DFT results

Crystal  Functional  Remark  Change in work function at 1/4 ML [eV]
oxygen on a monolayer of Co on Rh(111) at -4% strain  the mean of r2SCAN and BEEF-vdW  may be unconverged  0.50
oxygen on a monolayer of Hf on Nb on Hf(0001)  the mean of r2SCAN and BEEF-vdW  may be unconverged  -0.11